{"formula": "TaAs", "sg": "I41md", "case": "free-standing 0.8 nm diameter [110] nanowire, 14 atoms per repeat, as Ta7As7", "xc": "RPBE on rescaled r2SCAN geometries", "remark": "partly reconstructed from the ideal cut", "DOS at E_F [states/(eV atom)]": 0.184}
{"formula": "Rh", "sg": "Fm-3m", "case": "randomly placed interstitial C atoms, 2.9 per 100 lattice sites", "xc": "LDA on PBEsol geometries", "DOS at E_F [states/(eV atom)]": 1.3}
{"formula": "AlIr", "sg": "Pm-3m", "case": "freestanding 1.91-nm-thick (110)-oriented thin film, 9-layer slab", "xc": "PBEsol on rescaled r2SCAN geometries", "DOS at E_F [states/(eV atom)]": 0.231}
{"formula": "Al3Sc", "sg": "Pm-3m", "case": "randomly placed Sc atoms on Al sites, 12.0 per 100 lattice sites, or 16% of the Al sites", "xc": "LDA on PBEsol geometries", "DOS at E_F [states/(eV atom)]": 0.65}